DFT results

HSE06 gives a vacancy of O next to a vacancy of O in monoclinic HfO2 (P21/c) (charge -1, spin 1/2, on the O site with 4 Hf at a mean 2.20 Å and the O site with 4 Hf at a mean 2.20 Å, about Ci symmetry) a total net spin on hafnium atoms of 0.75 electrons and a total net spin on oxygen atoms of 0.25 electrons.